Calculated properties

At the LAK on r2SCAN geometries level, a Ga atom (bonded to 4 O; 2.97 Å from the defect) at an O vacancy holding one H (charge +1; as H on metal; the missing O was bonded to 2 In and 1 Zn; nearest metals Zn at 2.1 Å, In at 2.1 Å, In at 2.1 Å, Ga at 3.0 Å and Zn at 3.5 Å) in non-crystalline InGaZnO<sub>4</sub> formed by cooling at 3 kelvin per picosecond (remark: such values missed their lab check; a learned potential made the glass; the sign means little, as η is near 1) shows a quadrupole coupling C_Q of ⁷¹Ga of -18.6 MHz.